Simulation summary

According to rev-vdW-DF2, Ru(cyclo[CCHCHCHCH])(C2H5)(CO)2/Ru(0001) (remark: a ligand is bound by another atom than usual) has a shortest bond from adsorbate Ru to surface Ru of 2.64 Å, a shortest C-Ru distance (adsorbate C, surface Ru) of 2.02 Å, a longest Ru-C bond length in the adsorbate of 2.35 Å, a longest C-C bond length in the adsorbate of 1.49 Å, an intra-adsorbate Ru–H bond length of 1.88 Å and an intra-adsorbate C–H bond length of 1.20 Å.
At the rev-vdW-DF2 level, the dissociation of MoO2I2* into MoO2I* and I* on Si-terminated hexagonal MoSi2(10-11) (remark: it probably has a faster way to split) shows a length of the breaking Mo-I bond in the transition state of 3.57 Å, an abs(ν_imag) at the TS, rigid slab of 24 1/cm, a Q_ads^TS (Bader, net) of -2.04 e and a ZPE(TS) − ZPE(reactant state) of 0.00 eV.
According to rev-vdW-DF2, BH3(ads) on Rh(111) with an initial acetylacetonate coverage of 1.3 per nm² (1.57 nm² cell, acac: acetylacetonate) (remark: this method missed its lab check on clean surfaces) has an adsorption energy (negative values indicate binding) of -2.67 eV.
At the r2SCAN meta-GGA level, N on O's site next to interstitial H in monoclinic ZrO2 (space group P21/c) (charge 0, at a 3-fold site of O, C1 symmetry, atom: the defect's H, with 1 N and 2 Zr as neighbours) shows a length of the H...O contact with the closest acceptor toward which N-H is directed of 2.15 Å, a donor–acceptor distance d(N···O) for the closest acceptor faced by N–H of 2.75 Å and a N–H···O bond angle for the closest acceptor that N–H points towards of 116 deg.
At the rev-vdW-DF2 level, 3-atom Rh cluster on α-SiO2(101) (cristobalite) with a surface F density of 4.9 nm⁻² (before reaction with the surface) (remark: the same calculation in r2SCAN+rVV10 missed its lab check; rests on an intact structure that is metastable against reacting with the surface; the flat form isn't level) shows an energy of the heaped or upright form less the flat-lying form of 0.00 eV.
At the r2SCAN + spin-orbit coupling level, tetragonal Zr5Te4 (space group I4/m) (r²SCAN geometry) shows a (ρ₀λ)_a, constant mean free path of 25.2 ×10⁻¹⁶ Ω m², a (ρ₀λ)_c, constant mean free path of 27.7 ×10⁻¹⁶ Ω m² and a ρλ product (constant mean free path, from the direction-averaged conductivity) of 26.0 ×10⁻¹⁶ Ω m².
According to RPBE, pseudomorphic Mo/Rh(110) (remark: the same calculation in r2SCAN+rVV10 missed its lab check on wetting) has a layer 1 addition energy per atom, relative to the equilibrium bulk metal (negative: wets) of 0.15 eV, an energy cost per atom of growing monolayer 2 from strain-free bulk metal of 0.31 eV, an energy cost per atom of growing monolayer 3 from strain-free bulk metal of 0.28 eV, a γ(1 ML/substrate) − γ(bare substrate), with μ_metal = E_bulk of 0.24 J/m², an Eb per atom at 1 ML vs. free atoms (positive = bound) of 5.50 eV and an energy per film atom to move the first monolayer from on top of the substrate to just below its top layer of -0.73 eV.
At the r2SCAN meta-GGA level, an O vacancy with 2 N in place of 2 O beside it near the interface of amorphous Al2O3 on amorphous InGaZnO4 (5.1 Å into the amorphous Al2O3 from interface 1) (remark: one site in one model; the glass itself may hold the carrier; includes a wider rearrangement of the stack; the same calculation in HSE06 missed its lab check) shows a (+3/+2) charge transition level above the VBM of amorphous InGaZnO4 of 0.98 eV.
According to HSE06 hybrid DFT, the point defect Cu_Mg in B1 magnesium monoxide (energetically preferred configuration in each charge state) (remark: the supercell may bias an open shell's anisotropy; not checked against measurements) has a shift of the defect formation energy on -1.5% hydrostatic volume change, q = +1, Fermi level pinned at the valence band maximum of -20 meV, a shift of the defect formation energy on +1.5% hydrostatic volume change, q = +1, Fermi level pinned at the valence band maximum of 20 meV, a formation energy relative to the unstrained crystal at -2% biaxial strain in the (001) plane, most stable orientation, defect charge +1, Fermi energy at the valence band edge of 13 meV, a formation energy relative to the unstrained crystal at +2% biaxial strain in the (001) plane, most stable orientation, defect charge +1, Fermi energy at the valence band edge of 62 meV, a ΔE_form (-1% strain, uniaxial stress ∥ [110], q = +1, EF at VBM, most stable orientation) of 23 meV and a ΔE_form (+1% strain, uniaxial stress ∥ [110], q = +1, EF at VBM, most stable orientation) of 53 meV.
At the scalar-relativistic r2SCAN level, the zinc–rhenium neutral-atom pair in isolation (ΔE = E_pair − ΣE_atom, lowest electronic state identified) (remark: not checked against measurements) shows an interatomic potential energy U(r) at r = 0.35 Å of 7874.8 eV, an interatomic potential energy U(r) at r = 0.4 Å of 5319.8 eV, an interatomic potential energy U(r) at r = 0.45 Å of 3726.1 eV, an interatomic potential energy U(r) at r = 0.5 Å of 2677.1 eV, an interatomic potential energy U(r) at r = 0.6 Å of 1421.2 eV and an interatomic potential energy U(r) at r = 0.7 Å of 771.3 eV.
According to r2SCAN meta-GGA, (111) cleavage with P replacing Si atoms at the fracture plane in cubic Si (elemental silicon) (space group Fd-3m) (P areal density 1.95 nm⁻², i.e. 1 per 4 in-plane primitive cells, uncharged cell, interlayer spacing 2.36 Å at the cut) has an energy per unit area to pull the two half-crystals rigidly apart by 0.25 Å of 0.245 J/m², an energy per unit area to pull the two half-crystals rigidly apart by 0.45 Å of 0.611 J/m², an energy per unit area to pull the two half-crystals rigidly apart by 0.65 Å of 0.993 J/m², an energy per unit area to pull the two half-crystals rigidly apart by 0.9 Å of 1.422 J/m², an energy per unit area to pull the two half-crystals rigidly apart by 1.4 Å of 2.123 J/m² and an energy per unit area to pull the two half-crystals rigidly apart by 2.2 Å of 2.583 J/m².
At the ωB97M-V//ωB97X-D3(BJ) level, the unimolecular decomposition of FeOF2(g) to FeOF(g) and F(g) (remark: not checked against measurements; the double hybrid and the other functionals disagree; a ground state's spin is unsure) shows a bond dissociation energy (BDE) at 0 K of 3.43 eV.
At the ωB97M-V//ωB97X-D3(BJ) level, the gas-phase dissociation ZnMe(NEt2)⁻ → Zn(NEt2)⁻ + CH3 (remark: not checked against measurements; the ion is at best metastable) shows a ΔE_diss(0 K) of 1.52 eV.
According to rev-vdW-DF2, acetic acid adsorbed on bare C54-TiSi2(001) (associative (non-dissociative) adsorption at 0.64 nm⁻²) (remark: the thin slab distorts; the surface is metastable, as it has a lower form) has a shortest adsorbate–surface O–Ti distance of 2.17 Å.
According to HISS + transition-state theory with a kT/h prefactor, a near-interface Si dangling bond with three O back-bonds at SiO2/Si-strained Si0.5Ge0.5(001) (3.6 Å into the amorphous SiO2 from interface 2, total charge +1, reaction: Si-H + H on an anion → bare Si + H2) (remark: one path at one site in one model; the same calculation in HSE06 missed its lab check) has a decadic logarithm of the forward rate constant in 1/s, corrected for zero-point energy, at 125 °C of 3.8, a decadic logarithm of the forward rate constant in 1/s, corrected for zero-point energy, at 400 °C of 7.8, a log10 k_−1 (k_−1 in s⁻¹, reverse step, ZPE-corrected) at 125 °C of 7.4 and a log10 k_−1 (k_−1 in s⁻¹, reverse step, ZPE-corrected) at 400 °C of 9.9.
At the PBE0-D3(BJ) level, the gas-phase reaction Ge(OEt)4 + HF → GeF(OEt)3 + EtOH (remark: not checked against measurements; the barrier from the reactants' complex may be much higher) shows a one-step enthalpic barrier at 298 K, measured from the isolated reactants of 21.1 kJ/mol and an entropy change from separated reactants to the transition state of one step (298 K, 1 bar) of -144 J/(mol K).
According to HSE06 hybrid DFT, a Hf atom (bonded to 8 O at 2.03 to 2.75 Å; 3.7 Å into the amorphous HfO2 from the interface) in a stack of a-HfO2-coated a-InGaZn4O7 (remark: one small model of the interface) has an IAO-derived net atomic charge q(Hf) in the ground state of 1.58 e.
At the HSE06 hybrid DFT level, a Ge dangling bond back-bonded to three Ge atoms near the HfO2/Ge(001) interface (at a depth of 0.6 Å in Ge, measured from interface 2 between its lower (001) face and HfO2) (remark: one site in one model; one charge is only metastable; this method failed its lab check on Si and SiC) shows an unrelaxed charge transition level (0 → -1, initial-state geometry) with respect to the valence band top of Ge of 0.49 eV, an E_rel (q: 0 → -1, after the vertical transition) of 0.52 eV and a ΔQ (0/-1) of 5.4 amu^½ Å.
At the r2SCAN-D4//ωB97X-D3(BJ) level, the gas-phase dissociative ionization e⁻ + Ir(CO)(CNMe) → Ir(CO)⁺ + CNMe + 2 e⁻ (CNMe: methyl isocyanide) (remark: not checked against measurements) shows a thermochemical threshold at 0 K of 11.24 eV.
At the B2GP-PLYP-D3(BJ)//ωB97X-D3(BJ) level, the gas-phase ion-pair formation e⁻ + SeMe(SiH3) → Se(SiH3)⁻ + CH3⁺ + e⁻ (remark: not checked against measurements) shows a thermochemical threshold at 0 K of 9.77 eV.
At the HSE06 on r2SCAN geometries level, an O atom (bonded to 1 Ga and 2 Zn; 3.96 Å from the defect) at interstitial H (charge +1; as a hydroxyl; nearest metals Ga at 2.2 Å, Zn at 2.4 Å, Zn at 2.5 Å, Zn at 2.6 Å and Ga at 2.7 Å) in amorphous Ga-Zn-O with Ga:Zn = 1:1 (remark: such values missed their lab check; a learned potential made the glass) shows a NQCC C_Q for ¹⁷O of 4.49 MHz.
According to r2SCAN-D4//ωB97X-D3(BJ), the unimolecular decomposition of SO2F(g) to SOF(g) and O(g) (remark: not checked against measurements) has a bond dissociation energy (BDE) at 0 K of 3.90 eV.
According to r2SCAN+rVV10, XeF2 on β-Si3N4(0001) with 6.0 F and 6.0 NH per nm² (associative (non-dissociative) adsorption at 0.67 nm⁻²) (remark: at best metastable, as a reacted form is lower in r2SCAN+rVV10) has an energy cost of deforming the surface to its adsorbed geometry of 0.04 eV, an adsorbate distortion energy of 0.01 eV, an adsorbate-surface interaction energy relative to the deformed fragments of -0.51 eV, a nonlocal dispersion contribution to the adsorption energy of -0.19 eV, an adsorption ΔZPE of 0.01 eV and an ω_max of the adsorbate (harmonic) of 549 1/cm.
At the ωB97X-D3(BJ) level, the transition state of the gas-phase reaction H2O + Si(OH)3(Si(OH)3) → SiH(OH)3 + Si(OH)4 (singlet path; second reactant: a molecular model of an oxygen vacancy, which is an Si-Si bond; surface modeled: silica) shows a forming Si–O bond length of 1.85 Å and a MBO(Si···O) for the bond being formed of 0.66.